DFT results

Cu₂CrSiSe₄ [Pmn2₁], +3.6% (100) biaxial strain by HSE06 hybrid DFT => magnetization M 0.5 μB/atom
CsRbV₂N₄ [F-43m], -3.6% (001) biaxial strain, out-of-plane dimension fixed by HSE12 => calculated band gap Eg 1.7 eV